Calculations on CrSbSe (P213) with PBEsol yield a formation energy of -0.2 eV/atom. With SevenNet-0 (machine-learned potential), we obtain for RuTi5 (P4/mmm) (remark: doubtful: it relaxed to a cell whose proportions differ from the given one's by over 8%) a formation energy of -0.3 eV/atom.